| Compound | Symmetry | Case | Method | Result |
|---|---|---|---|---|
| monoclinic GeSiC | #8 | (010) facet, t_film = 6.6 Å | optB88-vdW | density of states within about 0.2 eV of the Fermi energy 0.332 states/eV per atom |
| cubic Al4CuZnO8 | #216 | - | sX-LDA | largest local magnetic moment (spin contribution) 0.711 μ_B |